Calculated properties

* gaseous SiF3(NEt2)⁻, doublet, anion of: (diethylamino)trifluorosilane: ωB97X-D3(BJ) (remark: the ion is at best metastable) Hirshfeld charge on the Si atom 0.20 e, least positive Hirshfeld charge on one F atom -0.29 e, most positive Hirshfeld charge on one F atom -0.28 e, Hirshfeld charge on the diethylamido ligand -0.34 e, Hirshfeld spin population on the Si atom 0.70, lowest Hirshfeld spin population on one F atom 0.03
* amorphous InGaZnO4, O atom (bonded to 1 In, 1 Ga and 2 Zn at 1.86 to 2.18 Å), defect-free, quenched sample 3: HSE06 on r2SCAN geometries (remark: such values missed their lab check; a learned potential made the glass) quadrupole coupling C_Q of ¹⁷O -2.16 MHz
* gas-phase reaction ZrCp(NEt2)3 → ZrCp(NEt2)2 + NEt2: PBE0-D3(BJ) (remark: not checked against measurements) bond dissociation enthalpy at 298 K 321.6 kJ/mol, reaction entropy at 298 K and 1 bar 225 J/(mol K)
* Si-N bond scission by aqueous H3PO4 in Si(NH2)3-NH2 (a model cluster for Si3N4), 3 additional explicit water molecules, 1 M etchant, associative mechanism: LC-ωPBE-D3(BJ)/SMD//B3LYP-D4 (remark: this method missed its lab check) Gibbs energy of the third transition state relative to the separated reactants (Si-O forms, 25 °C) -51.9 kJ/mol, Gibbs energy of the fourth intermediate relative to the separated reactants (adduct, 25 °C) -89.9 kJ/mol, Gibbs energy of the fourth transition state relative to the separated reactants (Si-N breaks, 25 °C) -51.3 kJ/mol, Gibbs energy of the product complex relative to the separated reactants (25 °C) -90.2 kJ/mol
* gas-phase ion-pair formation e⁻ + SnMe3Et → SnMe3⁻ + C2H5⁺ + e⁻: PBE0-D3(BJ)//ωB97X-D3(BJ) (remark: not checked against measurements) thermochemical threshold energy at 0 K 9.37 eV
* polar orthorhombic (Pca21) HfO2 with La on 6.25% of the cation sites, Gd on 6.25% of the cation sites and compensating vacancies on 3.12% of the O sites, stress-free, one quasi-random Hf28La2Gd2O62 cell, uniform polarization reversal through the tetragonal structure: r2SCAN+rVV10 (remark: includes an atom's hop to another site) mean travel of the anions relative to the cations 0.413 Å, effective charge of an anion over its travel -1.98 e
* CH3CC* dissociation to CH2CC* + H* at the (111) surface of copper: harmonic transition-state theory on optB88-vdW//rev-vdW-DF2 (remark: the same calculation in rev-vdW-DF2 missed its lab check on barriers) log10 of the forward rate constant in s⁻¹ (200 °C) -2.1, log10 of the forward rate constant in s⁻¹ (300 °C) 0.3, log10 of the forward rate constant in s⁻¹ (400 °C) 2.1, log10 of the backward rate constant in s⁻¹ (300 °C, per site at unit coverages) 7.3
* W-site Co paired with a neighbouring S vacancy in free-standing ML 2H-WS2: rev-vdW-DF2 (remark: a lower bound, as the guest's own compounds aren't counted; not checked against measurements) formation energy when neutral (W-rich, with Co from hcp Co) 3.78 eV, formation energy when neutral (S-rich, with Co from hcp Co) 2.54 eV